HSE predicts that MgSc8(SH)6S10 in C2 has a computed band gap of 2.79 eV.
DD-RSH-CAM with spin-orbit coupling predicts that MgBAsO$_5$ in P2$_1$/c has a computed band gap of 7.20 eV.
DD-RSH-CAM with spin-orbit coupling gives ordered Ga$_{0.25}$Al$_{0.75}$Sb in P-43m a computed band gap of 1.01 eV.
r²SCAN+rVV10 predicts that Cu$_2$FeI$_4$ in I-4 has a computed band gap of 0.64 eV.
HSE predicts that Mg$_9$In$_2$O$_{12}$ in P-3m1 has a computed band gap of 4.46 eV.
HSE gives Ba$_8$Ca$_2$V$_6$O$_{25}$ in P3 a computed band gap of 3.87 eV.
HSE06+D3 gives AgCuBeSiTe$_4$ in I-4 a computed band gap of 1.78 eV.
HSE predicts that CsNdTe$_2$ in R-3m (remark: 4f levels left out) has a computed band gap of 1.88 eV.